DFT results

With r²SCAN+rVV10, we obtain for Mg2K2SbP (space group P4mm) a volume of 27.9 Å³ per atom.

Calculations on LaYAgZn (space group P4mm) with DFT-r2SCAN yield a volume of 25.1 Å³ per atom.